DFT results

Al$_5$As$_5$InSb (P3m1), at a pressure of 4 GPa by PET-OMAD-S (machine-learned potential) → volume 23.3 Å³ per atom
RbGaAsH (P63mc) by r2SCAN meta-GGA → elastic constant C13 16.97 GPa, elastic constant C33 53.00 GPa, elastic constant C44 23.69 GPa, Poisson's ratio (Hill average) 0.220, longitudinal speed of sound in a polycrystal 4.102 km/s, transverse speed of sound in a polycrystal 2.457 km/s
CNNbW (Pm) by r2SCAN meta-GGA → shortest distance from W to its first shell of neighbours 1.943 Å, longest distance from W to its first shell of neighbours 2.103 Å
CrNi2Al3 (P4/mmm), +2% biaxial strain in the (001) plane by GGA-PBEsol (remark: not the ground state) → magnetic moment 0.00 μB per atom
Cl$_4$Cu$_2$Mg (Aem2), at a pressure of 2 GPa by r2SCAN meta-GGA (remark: doubtful: this method may have relaxed the cell to another structure than the given one) → hole mass (harmonic mean over directions) 1.830 m_e
Ba$_5$OSb$_2$Te (P4/mmm) by GGA-PBEsol → elastic constant C33 64.07 GPa, elastic constant C44 14.36 GPa, Poisson's ratio (Hill average) 0.266, longitudinal speed of sound in a polycrystal 3.411 km/s, transverse speed of sound in a polycrystal 1.925 km/s, elastic Debye temperature 191.1 K
BHf$_4$P$_3$ (Pm$\bar{3}$m) by r2SCAN meta-GGA → density of states within about 0.2 eV of the Fermi level 0.309 states/eV per atom, shear modulus (Hill average) 98.75 GPa, Young's modulus (Hill average) 246.1 GPa, elastic constant C11 382.5 GPa, elastic constant C12 51.04 GPa, elastic constant C44 68.87 GPa
Co$_2$Cu$_2$Pt (R$\bar{3}$m), constrained to the Co$_2$NiCu$_2$ lattice by PBEsol+DMFT → largest lasting moment of a d shell in the paramagnet 0.810 μB, largest instantaneous moment of a d shell 1.599 μB, mass enhancement of the quasiparticles 2.102
As$_3$Ga$_5$NP (R3m) by PET-OMat-S (machine-learned potential) → volume 20.7 Å³ per atom
V2Re2Mo3 (C2/m) by PET-MAD-S 1.6 (machine-learned potential) → formation energy -0.16 eV per atom
BiGe$_2$Mg$_2$Sb$_3$ (C2) by PET-MAD-S 1.6 (machine-learned potential) → volume 32.1 Å³ per atom
GdZrSb (I4/mmm) by PBEsol+SOC → calculated band gap 0.00 eV